Calculated properties

We ran r2SCAN on Al2IrO6 in P321, No. 150 and found that its density is 6.69 g/cm³, its energy above competing phases is 85 meV/atom and its cohesive energy is 5.57 eV/atom. When NbPd9Cd2 in P4/mmm, No. 123 is calculated with r2SCAN, the density is 11.25 g/cm³, the cohesive energy is 4.16 eV/atom and the states at Fermi level is 0.576 per eV per atom. We ran r2SCAN+rVV10 on Sc5Ge2 in C2/c, No. 15 and found that its density is 4.07 g/cm³, its energy above competing phases is 62 meV/atom, its cohesive energy is 4.82 eV/atom and its states at Fermi level is 0.59 per eV per atom. We ran r2SCAN on La3BeSi3 in Imm2, No. 44 and found that its density is 5.13 g/cm³, its energy above competing phases is 18 meV/atom, its cohesive energy is 4.94 eV/atom and its states at Fermi level is 0.42 per eV per atom.